GaAlAsSb (P2/m)
functional: PET-OMAD-S (machine-learned potential)
Debye temperature from elastic constants: 265.6 K

W₂Si (P3̄1m), biaxially strained by -2% in the (0001) plane
functional: r2SCAN
V/N: 17.5 Å3/atom

Ti₈C₂N₃ (C2/m), at 12 gigapascals
functional: r2SCAN
V/N: 11.2 Å3/atom

AgZnSeH (R3̄m)
functional: HSE06
volumetric mass density: 6.081 g/cm3
average distance from each atom to its closest neighbor: 2.106 Å
unit cell dimension a: 3.860 Å
unit cell dimension c: 32.16 Å
mean Ag-site bond distance (CN = 6): 2.636 Å

MnRh₂Cd₄ (P4/mmm)
functional: r2SCAN
elastic modulus C33: 121.6 GPa
elastic modulus C44: 56.44 GPa
largest local spin magnetic moment μ_spin: 4.268 Bohr magnetons
ν_VRH: 0.371
polycrystalline longitudinal elastic wave velocity v_l: 3.960 km s⁻¹
polycrystalline transverse sound velocity: 1.792 km s⁻¹

TiTaNiCu₂ (P4/nmm), -3.6% biaxial strain in (110), no Poisson relaxation
functional: LDA
electronic density of states near the Fermi level (within about 0.2 eV): 0.515 states/eV per atom

W2Ru7Co (P3m1), +4.5% shear strain between [1-100] and [0001]
functional: PBEsol
average distance from each atom to its closest neighbor: 2.576 Å
min. Ru–1NN distance: 2.504 Å
d_max from Ru to its first coordination shell: 2.809 Å

Ti₄Ge₂SnPb (P2/m)
functional: MACE-MPA-0 (machine-learned potential)
remark: without LO-TO splitting
highest phonon wavenumber at q = 0 (without LO–TO splitting): 261 cm-1